1. YCoIn5 [P4/mmm]: r²SCAN mean interband ε2 from 800 to 2500 nm 31
2. Cs2TlCu2Cl6 [#12]: r2SCAN+U+rVV10 plasma frequency 1.49 eV, rms Fermi velocity 3.11 ×10⁵ m/s, resistivity times mean free path 71.1 ×10⁻¹⁶ Ω m², lowest plasma frequency 0.67 eV, highest plasma frequency 2.03 eV, resistivity times mean free path along best axis 37.9 ×10⁻¹⁶ Ω m²
3. Mg6ZnGa2 [#71]: r²SCAN absorption of a small sphere in water (400 to 700 nm) 13 μm²/μm³, absorption of a small sphere in water (700 to 1350 nm) 6.6 μm²/μm³
4. Heusler ScCo2Sn: r²SCAN unscreened plasma energy of free electrons 3.77 eV, lowest plasmon 14.96 eV, sunlight absorbed by an opaque piece 51 %, daylight through a 10 nm film 25 %, mean interband ε2 from 800 to 2500 nm 17
5. YbNi4As2 [#136]: r²SCAN shear modulus 67.1 GPa, Young's modulus 175 GPa, Poisson ratio 0.31, density 9.63 g/cm³, hydrostatic bulk modulus 150 GPa, universal anisotropy index 0.29
6. AgAu5 [#65]: r²SCAN elastic constant (C44) 28.6 GPa, elastic constant (C55) 37.2 GPa, elastic constant (C66) 28.4 GPa
7. Ca4Ag3Sn [#25]: r²SCAN plasma frequency 3.51 eV, rms Fermi velocity 4.98 ×10⁵ m/s, resistivity times mean free path 22.0 ×10⁻¹⁶ Ω m², lowest plasma frequency 2.57 eV, highest plasma frequency 4.49 eV, resistivity times mean free path along best axis 14.1 ×10⁻¹⁶ Ω m²
8. NiZn2Ga [#194]: r²SCAN reflectance (450 nm) 56 %, reflectance (550 nm) 55 %, reflectance (633 nm) 51 %, reflectance (650 nm) 51 %
9. PrSi2P6 [Cmc21]: r²SCAN hole mass (along c) 0.84 m_e, hole mass (along a) 2.4 m_e, hole mass (along b) 15 m_e
10. C9H7IN2O [#2]: r2SCAN+rVV10 nearest neighbours (H–N) 1.02 Å, nearest neighbours (C–H) 1.08 Å, nearest neighbours (C–N) 1.16 Å, nearest neighbours (C–O) 1.22 Å, nearest neighbours (C–C) 1.38 Å, nearest neighbours (C–I) 2.10 Å
11. LiCrV(PO4)2F2 [#1]: r2SCAN+U volume 11.2 Å³/atom
12. AgBiMo2O8 [#82]: r²SCAN distance to the next valence band 0.04 eV
13. K2VO2(PO4) [#14]: r²SCAN distance to the next valence band 0.00 eV
14. La2MgAg3 [#164]: r²SCAN absorption of a small sphere in water (400 to 700 nm) 28 μm²/μm³, absorption of a small sphere in water (700 to 1350 nm) 6.2 μm²/μm³
15. La2Pt6SnB [R-3m]: r²SCAN volume 19.4 Å³/atom
16. Cu2MgSiTeSe3 [#8]: r²SCAN bulk modulus 62 GPa
17. Cs3Na3MgI8 [#166]: r2SCAN+rVV10 energy above hull 62 meV/atom, cohesive energy 2.78 eV/atom, density 3.81 g/cm³, formation energy with spin-orbit coupling -1.485 eV/atom
18. NbV2Sn [Ama2]: r²SCAN states at Fermi level with spin-orbit coupling 0.76 per eV per atom
19. cesium platinide (Cs2Pt) [#194]: r²SCAN mean Bader basin volume (Cs) 34.8 Å³, mean Bader basin volume (Pt) 44.4 Å³
20. Li6TeS2 [#139]: r²SCAN distance to the next valence band 0.90 eV
21. Hf5N4 [#87]: r²SCAN interband ε2 (0.5 eV) 61, interband ε2 (0.75 eV) 49, interband ε2 (1 eV) 35, interband ε2 (1.25 eV) 31, interband ε2 (1.5 eV) 25, interband ε2 (2 eV) 27
22. CaCo2AsN [#63]: r²SCAN (remark: metallic, and in good metals electrons carry most of the heat) bulk over shear modulus 1.68, longitudinal sound speed 5.78 km/s, transverse sound speed 3.33 km/s, mean sound speed 3.70 km/s, Debye temperature 461 K, minimum lattice thermal conductivity 1.2 W/(m K)
23. RuMo2S4 [#2]: r²SCAN bulk over shear modulus 1.49, longitudinal sound speed 4.45 km/s, transverse sound speed 2.65 km/s, mean sound speed 2.94 km/s, Debye temperature 324 K, minimum lattice thermal conductivity 0.75 W/(m K)
24. Zr5SbP2 [#140]: r²SCAN field gradient Vzz (Sb) 6.31 ×10²¹ V/m², field gradient's asymmetry (Sb) 0.00, quadrupole coupling size (Sb) 82.9 MHz, highest NQR line (Sb) 24.9 MHz, field gradient Vzz (P) 2.32 ×10²¹ V/m², field gradient's asymmetry (P) 0.19
25. C5H9N3 [#19]: r2SCAN+rVV10 shifted to the HSE06 gap refractive index at long wavelengths 1.71, electronic permittivity 2.91, refractive index at 589 nm 1.74, birefringence at long wavelengths 0.113, birefringence at 589 nm 0.120, Abbe number 34
26. Ba2TmCu3O7 [Pmmm]: r²SCAN formation energy -2.08 eV/atom
27. Y2Au3Si [#25]: r²SCAN resistivity times mean free path along worst axis 34.5 ×10⁻¹⁶ Ω m²
28. YFe2Ga [Pmma]: r²SCAN formation energy -0.29 eV/atom
29. Sc3PdAl3Si2 [#189]: r²SCAN volume 17.1 Å³/atom
30. Mg2Ni3Ge2 [#160]: r²SCAN width of hyperbolic range 0.00 eV, mean interband ε2 from 800 to 2500 nm 29
31. Tm3Ni6Al2 [#229]: r²SCAN shear modulus 62.6 GPa, Young's modulus 159 GPa, Poisson ratio 0.27, density 8.98 g/cm³, hydrostatic bulk modulus 116 GPa, universal anisotropy index 0.40
32. Y3CoSn [P21/m]: r²SCAN states at the Fermi level per eV per atom of its element (Y 4d) 0.51, states at the Fermi level per eV per atom of its element (Co 3d) 0.22, states at the Fermi level per eV per atom of its element (Sn 5s) 0.010, states at the Fermi level per eV per atom of its element (Sn 5p) 0.14